First-principles data

According to PBEsol, tetragonal hafnium titanate (I4_1md, #109) (remark: doubtful: two programs disagree under PBEsol) has a static permittivity of 226.2. Experiment gives HfTiO4 (phase not stated) a static permittivity of 34.6 (ceramic, furnace-cooled (low) form).
According to r2SCAN, tetragonal BaSr4S5 (I4/mmm, #139) (on the lattice of Sr4PbS5) has a static permittivity of 10.5.
At the r2SCAN level, monoclinic Y2SiGeO7 (P2_1/m, #11) shows a static permittivity of 9.6.
According to r²SCAN+D3(BJ), tetragonal Li2KRbSe2 (P4mm, #99) has a static permittivity of 7.6.
At the PBEsol level, beta′-molybdic anhydride (P2_1/c, #14) (+2% biaxial strain in the (001) plane, other dimensions held) (remark: doubtful) shows a static permittivity of 237.2. In experiments on unstrained MoO3 (Pnma), the static permittivity is 35 (298 K).
At the r2SCAN level, orthorhombic Al2SrS2Se2 (Cccm, #66) shows a static permittivity of 8.5.
According to r²SCAN+D3(BJ)-ATM, tetragonal CuCs5O2Te (P4/mmm, #123) (at 1 GPa) (remark: doubtful) has a static permittivity of 9.3.
At the PBEsol+U+D3(BJ)-ATM level, monoclinic Ga2ZnTe2Se2 (C2, #5) (remark: doubtful) shows a static permittivity of 12.6.
At the r2SCAN level, monoclinic lanthanum ditelluride (C2/m, #12) (+1.5% uniaxial strain along [100]) shows a static permittivity of 22.3.
According to PBEsol, tetragonal Cs4TeSe (P4/mmm, #123) has a static permittivity of 6.5.
At the PBEsol level, Cs2RbKS2 (P-4m2) shows a static permittivity of 7.1.
At the LDA level, tetragonal Al2Te5 (I4/m, #87) shows a static permittivity of 21.9.
At the PBEsol level, monoclinic Al2SeSTe (Cc, #9) shows a static permittivity of 8.6.
At the r2SCAN level, chalcopyrite magnesium silicon arsenide (I-42d, #122) (at 0.5 GPa) shows a static permittivity of 10.8.
According to PBEsol, cubic RuTaAs (F-43m, #216) (remark: doubtful) has a static permittivity of 31.0.
According to PBEsol, rhombohedral ScAl3O6 (R-3, #148) has a static permittivity of 34.8.
At the r2SCAN level, KRbCdZn2Se4 (Cm) shows a static permittivity of 14.7.
At the PBEsol level, trigonal lithium hexafluorotitanate (P-31m, #162) (+1.12% shear strain between [0001] and [1-100]) shows a static permittivity of 11.5.
According to PBEsol, Rb2Ag2TiSe4 (C222) has a static permittivity of 10.1.
At the r²SCAN+D3(BJ)-ATM level, monoclinic InTlRb2O4 (P2/m, #10) (+2% biaxial strain in the (010) plane, other dimensions held) shows a static permittivity of 13.1.
According to r2SCAN, cubic K2CsP (Fm-3m, #225) (on the lattice of RbK2P) has a static permittivity of 16.2.
At the PBEsol level, Na2YLiI5Br (P1) shows a static permittivity of 7.5.
According to r2SCAN, orthorhombic AgMgCsSe2 (Cmme, #67) has a static permittivity of 8.8.
According to PBEsol, Sc2Al2GeO8 (C2/m) has a static permittivity of 13.1.